When the (010) surface plane of Pt6Ni5P (Immm, No. 71) (film thickness 10.4 Å) is calculated with PBEsol, the magnetic moment is 0.33 μB per atom.

We ran PBEsol on the (100) surface plane of CrIr3 (Pmmn, No. 59) (film thickness 8.5 Å) and found that its magnetic moment is 0.15 μB per atom.

When the (11-20) surface plane of FePtPdNi (R3m, No. 160) (film thickness 4.0 Å) is calculated with PBEsol, the magnetic moment is 1.15 μB per atom.

We ran HSE06 on strontium nickelate (SrNiO3) (R-3m, No. 166) and found that its magnetic moment is 0.00 μB per atom.

When the (100) surface plane of ScMnRuSi2 (I-4m2, No. 119) (film thickness 3.9 Å) is calculated with HSEsol, the magnetic moment is 0.81 μB per atom.

We ran r2SCAN on V4FeGe3 (I4/mcm, No. 140) and found that its magnetic moment is 0.36 μB per atom.

When Mn3Ni2 (P4/mmm) is calculated with LDA, the magnetic moment is 2.47 μB per atom.

We ran TM on Rh4CoNi4 (I4/mmm) and found that its magnetic moment is 0.68 μB per atom.

When the (10-11) surface plane of D019 Fe3Ge (P6_3/mmc, No. 194) (film thickness 6.0 Å) is calculated with WC, the magnetic moment is 1.58 μB per atom.

When the (11-20) surface plane of Co3Pt2NiSi3 (P3m1, No. 156) (film thickness 5.7 Å) is calculated with PBEsol, the magnetic moment is 0.24 μB per atom.

When the (010) surface of WCrO4 (Cmmm) (13.4 Å film) is calculated with HSE06 (remark: not the ground state), the magnetic moment is 0.58 μB per atom.

When the (11-20) surface of SrRuNiO6 (P312) (5.0 Å film) is calculated with LDA+SOC, the magnetic moment is 0.44 μB per atom.